With r2SCAN+DMFT at 600 K with a fixed double counting, paramagnetic, we obtain for Zr3Co2Pd2Sn3 (space group I-4m2) (double counting: fixed, bands: r2scan, kelvin: 600) a paramagnetic DMFT band gap of 0.0 eV, a maximum persistent local moment μ_loc (one Cartesian component, paramagnetic DMFT) of 1.35 Bohr magnetons and a largest instantaneous local magnetic moment along one axis from DMFT of 1.69 Bohr magnetons.
Calculations on TiMn (space group Pm-3m) (double counting: fixed, bands: pbesol, kelvin: 600) with PBEsol+DMFT at 600 K with a fixed double counting, paramagnetic yield a paramagnetic DMFT band gap of 0.0 eV, an effective mass enhancement from dynamical mean-field theory of 1.55, a DMFT Sommerfeld coefficient per mole of formula units of 10.9 mJ/(mol K²), a maximum persistent local moment μ_loc (one Cartesian component, paramagnetic DMFT) of 0.64 Bohr magnetons and a largest instantaneous local magnetic moment along one axis from DMFT of 2.07 Bohr magnetons.
Calculations on TiWMn2 (space group Fm-3m) (double counting: fixed, bands: r2scan, kelvin: 600) with r2SCAN+DMFT at 600 K with a fixed double counting, paramagnetic yield a paramagnetic DMFT band gap of 0.0 eV, an effective mass enhancement from dynamical mean-field theory of 1.13, a DMFT Sommerfeld coefficient per mole of formula units of 2.9 mJ/(mol K²), a maximum persistent local moment μ_loc (one Cartesian component, paramagnetic DMFT) of 0.04 Bohr magnetons and a largest instantaneous local magnetic moment along one axis from DMFT of 1.70 Bohr magnetons.
With r2SCAN+DMFT at 600 K with a fixed double counting, paramagnetic, we obtain for Hf25Zr6FeC32 (space group Pm-3m) (double counting: fixed, bands: r2scan, kelvin: 600) a paramagnetic DMFT band gap of 0.0 eV, a maximum persistent local moment μ_loc (one Cartesian component, paramagnetic DMFT) of 1.18 Bohr magnetons and a largest instantaneous local magnetic moment along one axis from DMFT of 1.94 Bohr magnetons.
With r2SCAN+DMFT at 600 K with a fixed double counting, paramagnetic, we obtain for NiPd3Au7 (space group Cm) (double counting: fixed, bands: r2scan, kelvin: 600) a paramagnetic DMFT band gap of 0.0 eV, a maximum persistent local moment μ_loc (one Cartesian component, paramagnetic DMFT) of 0.72 Bohr magnetons and a largest instantaneous local magnetic moment along one axis from DMFT of 1.01 Bohr magnetons.
With r2SCAN+DMFT at 600 K with a fixed double counting, paramagnetic, we obtain for CaCoN (space group P42/mmc) (double counting: fixed, bands: r2scan, kelvin: 600) a paramagnetic DMFT band gap of 0.0 eV, a maximum persistent local moment μ_loc (one Cartesian component, paramagnetic DMFT) of 0.83 Bohr magnetons and a largest instantaneous local magnetic moment along one axis from DMFT of 1.57 Bohr magnetons.
Calculations on Li2Fe3ScTe6 (space group P-31m) (double counting: fixed, bands: pbesol, kelvin: 600) with PBEsol+DMFT at 600 K with a fixed double counting, paramagnetic yield a paramagnetic DMFT band gap of 0.0 eV, a maximum persistent local moment μ_loc (one Cartesian component, paramagnetic DMFT) of 2.93 Bohr magnetons and a largest instantaneous local magnetic moment along one axis from DMFT of 3.05 Bohr magnetons.
With PBEsol+DMFT at 600 K with a fixed double counting, paramagnetic, we obtain for Ti3Cr3GaGe2 (space group P-6) a paramagnetic DMFT band gap of 0.0 eV, an effective mass enhancement from dynamical mean-field theory of 2.64, a DMFT Sommerfeld coefficient per mole of formula units of 114.2 mJ/(mol K²), an equal-time local moment from DMFT of 2.59 Bohr magnetons and a long-lived local magnetic moment (DMFT) of 1.62 Bohr magnetons.